Calculated properties

At the r2SCAN meta-GGA level, the (102) surface of Ni13Zn3 in I4/mmm shows an E_surf of 1.91 J m-2.

At the r2SCAN meta-GGA level, the (01-12) surface of Li3Rh2Bi2 in R3m shows an E_surf of 0.77 J m-2.

At the r2SCAN meta-GGA level, the (310) surface of NbSiTi2 in #86 shows an E_surf of 2.35 J m-2.

According to r2SCAN meta-GGA, the (110) surface of MgTi3 in Pm-3m has an E_surf of 1.62 J m-2.

At the r2SCAN meta-GGA level, the (101) surface of Ga15O32Sn8Ta in #1 shows an E_surf of 0.58 J m-2.

At the r2SCAN+rVV10 level, the (211) surface of Al2SnTe in #122 shows an E_surf of 0.70 J m-2.

At the r2SCAN meta-GGA level, the (100) surface of B8P8PdSi15 in #5 shows an E_surf of 1.47 J m-2.

According to r2SCAN+rVV10, the (112) surface of CrHg11Mg4S16 in #121 has an E_surf of 0.56 J m-2.

According to r2SCAN meta-GGA, the (101) surface of Ba24CrO40Sn7 in #82 has an E_surf of 0.76 J m-2.

According to r2SCAN meta-GGA, the (010) surface of pyroxene CaGe2NiO6 has an E_surf of 0.94 J m-2.

At the r2SCAN meta-GGA level, the (112) surface of CaMgPb in Pnma shows an E_surf of 0.72 J m-2.

According to r2SCAN+D4, the (11-5) surface of SbSe2 in #12 has an E_surf of 0.33 J m-2.

According to r2SCAN+rVV10, the (012) surface of TlHgCl3 in Pnma has an E_surf of 0.29 J m-2.

According to r2SCAN meta-GGA, the (101) surface of PbCd11(CN2)12 in C2/m has an E_surf of 0.36 J m-2.

According to r2SCAN meta-GGA, the (111) surface of CrB-type HfNi (no spin) has an E_surf of 1.97 J m-2.

According to r2SCAN meta-GGA, the (30-31) surface of LaTaSi3 in P63/mmc has an E_surf of 1.56 J m-2.

According to r2SCAN meta-GGA, the (10-10) surface of Ge2V in #180 has an E_surf of 1.33 J m-2.

According to GGA-PBEsol, the (201) surface of Nb14S5 in #62 has an E_surf of 1.95 J m-2.

According to r2SCAN+rVV10, the (110) surface of Gd3TlO in Pm-3m has an E_surf of 1.31 J m-2.

According to GGA-PBEsol, the (111) surface of Tl2PbBi in P4mm has an E_surf of 0.39 J m-2.

According to r2SCAN meta-GGA, the (111) surface of Ag2HgSe3SnTe in #8 has an E_surf of 0.30 J m-2.

At the r2SCAN meta-GGA level, the (112) surface of GeSc2 in #62 shows an E_surf of 1.51 J m-2.

At the r2SCAN meta-GGA level, the (101) surface of K2O3Ti in #63 shows an E_surf of 0.56 J m-2.

According to r2SCAN+rVV10, the (100) surface of spiroffite (Mn2O8Te3) has an E_surf of 0.59 J m-2.

According to r2SCAN meta-GGA, the (10-1) surface of Ag8F28MoSc3Zn4 in #6 (remark: may be polar) has an E_surf of 0.47 J m-2.

At the r2SCAN+rVV10 level, the (100) surface of CdSb-type SbZn shows an E_surf of 0.59 J m-2.

At the r2SCAN meta-GGA level, the (30-1) surface of Rh2Th5 in #15 shows an E_surf of 1.24 J m-2.

According to r2SCAN meta-GGA, the (211) surface of CuAl2-type BMn2 has an E_surf of 2.56 J m-2.

At the GGA-PBEsol level, the (10-10) surface of N2SiY3 in #194 shows an E_surf of 1.09 J m-2.

According to r2SCAN meta-GGA, the (111) surface of Fe3Ni13 in Im-3m has an E_surf of 2.23 J m-2.

According to r2SCAN+rVV10, the (101) surface of Ruddlesden-Popper Ba2O4Pb in #139 has an E_surf of 1.01 J m-2.

At the r2SCAN meta-GGA level, the (110) surface of Ga24In7N32Zr in #215 shows an E_surf of 1.70 J m-2.